## Zn_2 on clean β-Si3N4(0001), most stable cluster geometry obtained, surface reaction not included
rev-vdW-DF2 results
remark: the same calculation in r2SCAN+rVV10 missed its lab check; the intact adatom is only metastable; the surface is metastable, as it has a lower form; the flat form isn't level
energy released per atom when isolated adatoms aggregate into the cluster (positive if exothermic): -0.20 eV
detachment energy of one atom to an isolated adatom: -0.41 eV